First-principles data

compound	symmetry	theory	formation energy [eV per atom]
cubic TaNa3O4	P-43n	HSE06	-2.3
tetragonal Ni9CrGe2	P4/mmm	r2SCAN	-0.1
orthorhombic GaMg6Li	Amm2	r2SCAN	-0.1
rhombohedral Zr3YN4	R-3m	r2SCAN	-1.9
Fe6BC	Pmc21	r2SCAN	0.0
monoclinic Ga2Ca3P4	C2/c	r2SCAN+rVV10	-1.1
rhombohedral In4HgAs4Se	R3m	HSE06	-0.3
orthorhombic MnLi5F8	Cmmm	r2SCAN+U	-3.0
orthorhombic Zn4Mg2Sr	Immm	r2SCAN	-0.1
orthorhombic Ag2SrGeS4	I222	r2SCAN	-0.9
tetragonal ZrTm4N5	I4/m	r2SCAN	-2.1
tetragonal Al3MgNa	I-4m2	r2SCAN	0.1
orthorhombic SrBa2O3	Immm	r2SCAN+rVV10	-2.9
trigonal Bi8Se7	P-3m1	r2SCAN+rVV10	-0.3
cubic Hg3MgSe4	P-43m	r2SCAN+rVV10	-0.5
Ti3ON	Imm2	r2SCAN+rVV10	-2.0
orthorhombic ScLa3S6	Pnnm	HSE06	-2.4
Tb2FeC4	Ibam	r2SCAN	-0.4
trigonal Sc2TeS2	P-3m1	HSE06+D3	-1.9
cubic RuCs2Cl6	Fm-3m	r2SCAN+rVV10	-1.6
perovskite-type Rh3PrB	-	r2SCAN	-0.7
monoclinic Re3Tl2S6	C2/c	r2SCAN+rVV10	-0.6
TbCu2In	Fm-3m	PBEsol	-0.3
monoclinic HfSc5N5	C2/m	r2SCAN	-2.0